Simulation summary

* Pd3Se2 [R32, no. 155], at 10 GPa: PBEsol (remark: without LO-TO splitting) ω_max(Γ) 263 cm⁻¹
* α′-Ag3In [Pm-3m], +1.12% shear strain between [001] and [110]: r²SCAN mean nearest-neighbour distance 2.950 angstrom, shortest center-to-vertex distance in the In coordination polyhedron 2.950 angstrom, d_max from In to its first coordination shell 2.973 angstrom
* ordered GaTe0.25S0.75 [P3m1, no. 156], (0001) biaxial strain, ε = -2.25%: PBEsol+D3(BJ) minimum optical phonon frequency ω_min at the Γ point (imaginary modes negative) 26.97 cm⁻¹
* GaZnCuIr [I-4m2, no. 119]: r2SCAN+SOC average DOS within approximately ±0.2 eV of the Fermi level 0.308 states/eV per atom, average Fermi velocity 7.052 10⁵ m/s
* Sr4GeTeI2 [P2/m, no. 10], under uniaxial strain of +3% in the [100] direction: PBEsol calculated bandgap energy 0.00 eV
* Zn2Hg2CdTe5 [R3m, no. 160]: Stillinger-Weber (force field) bulk modulus B 47 GPa
* Sn4Cu3 [C2/m, no. 12], [100], [010] shear strain component = +2.25%: r2SCAN+D3(BJ)-ATM average DOS within approximately ±0.2 eV of the Fermi level 0.337 states/eV per atom, strain energy Es 1.102 meV per atom, shear component of the stress tensor 0.772 GPa
* ZnMgGe2As4 [Pc, no. 7]: r²SCAN hole eff. mass (directional harmonic avg.) 0.176 m₀, highest zone-center phonon frequency of the computed cell 307.2 cm⁻¹, formation energy referenced to the Pna21 phases of ZnGeAs2 and MgGeAs2 8.106 meV per atom
* AlCuRuPt [P42/mmc, no. 131]: HISS average DOS within approximately ±0.2 eV of the Fermi level 0.214 states/eV per atom, spin polarization near the Fermi level -52.48 %, largest on-site spin moment 1.325 μ_B
* IO2F (iodyl fluoride) [Cc, no. 9], (010) biaxial strain, ε = +1%: PET-OMat-S+D3(BJ) (machine-learned potential) (remark: without LO-TO splitting) ω_max(Γ) 853 cm⁻¹
* CaCu2GeS4 [I222]: GW (G₀W₀@HSE06) calculated bandgap energy 2.59 eV
* LuTeCl [P4/nmm, no. 129], lattice parameters set to CeTeCl values: r²SCAN calculated bandgap energy 1.37 eV
* Ti2Pt2AlSb [I-42d]: PBEsol bulk modulus B 151 GPa
* ordered In0.8Al0.2As [Imm2, no. 44]: PBEsol minimum optical phonon frequency ω_min at the Γ point (imaginary modes negative) 44.12 cm⁻¹, mean phonon thermal conductivity κph at a temperature of 300 K 12.31 W m⁻¹ K⁻¹, lattice thermal conductivity (κxx + κyy + κzz)/3 at 300 K with one isotope per element 12.32 W m⁻¹ K⁻¹
* Ga5PBi3Sb [Imm2, no. 44]: r²SCAN mean atomic volume 28.8 Å³ per atom
* Al6Ge5 [R-3c, no. 167]: MACE-MPA-0 (machine-learned potential) (remark: without LO-TO splitting) ω_max(Γ) 310 cm⁻¹
* Zr2HfGa5 [I4mm]: optB88-vdW (remark: doubtful: it includes the strain energy of another functional's geometry) formation enthalpy -0.43 eV/atom
* RbNaMg2As2 [P4mm]: MACE-MPA-0 (machine-learned potential) polycrystalline shear modulus in the Voigt-Reuss-Hill approximation 7.91 GPa, E_VRH 21.11 GPa, elastic stiffness c11 62.51 GPa, elastic stiffness c12 10.10 GPa, elastic stiffness c13 11.08 GPa, elastic stiffness c33 22.27 GPa
* Al2Ga2SnAs2Se [C2]: HSE06 mean nearest-neighbour (NN) distance of gallium for a coordination number of 4 2.542 angstrom, mean nearest-neighbour (NN) distance of aluminum for a coordination number of 4 2.523 angstrom
* GaV4MgC2 [P-6m2, no. 187]: HSE06 average DOS within approximately ±0.2 eV of the Fermi level 0.364 states/eV per atom
* PdRb2Se2 [Immm, no. 71]: LDA mean atomic volume 27.3 Å³ per atom
* Al5InN4As2 [R3, no. 146]: PBEsol (remark: without LO-TO splitting) ω_max(Γ) 797 cm⁻¹
* MoW3NbC5 [P3m1, no. 156]: WC (remark: doubtful: it includes the strain energy of another functional's geometry) formation enthalpy -0.25 eV/atom
* TiO (titanium monoxide) [P-62m, no. 189], (10-10) biaxial strain, ε = -0.8%: AM05+U average DOS within approximately ±0.2 eV of the Fermi level 0.112 states/eV per atom, strain energy Es 2.081 meV per atom, average in-plane stress (tensile positive) -3.570 GPa